Calculations on CH<sub>3</sub>C/Mo(111) with rev-vdW-DF2 yield a closest C(ads)–Mo(surf) contact of 2.11 Å, an internal C-C bond length of the adsorbate of 1.51 Å and a maximum C-H bond length within the adsorbate of 1.15 Å. Calculations on butanal adsorbed on bare β-Mo2N(001) (coverage 0.69 × 10¹⁴ cm⁻², molecular state) with r²SCAN+rVV10 (remark: the surface is metastable, as it has a lower form) yield a shortest bond length between an C atom of the adsorbate and an Mo atom of the surface of 2.22 Å, a shortest bond length between an O atom of the adsorbate and an Mo atom of the surface of 2.17 Å, a shortest bond length between an H atom of the adsorbate and an Mo atom of the surface of 2.00 Å, a largest change in d(C–O) from the free to the adsorbed molecule of 0.184 Å, a largest change in d(C–H) from the free to the adsorbed molecule of 0.058 Å and a largest change in carbon-carbon bond length on adsorption of 0.013 Å.